grain-boundary Bi in fcc Cu (Σ19 symmetric tilt, (331) plane, [1-10] axis) (one segregated atom for every 1.11 nm² of boundary) was studied in r²SCAN (remark: this method missed its lab check), where its ΔE_seg for the most stable segregation site, bulk Cu substitutional reference (negative = attractive) equals -0.94 eV.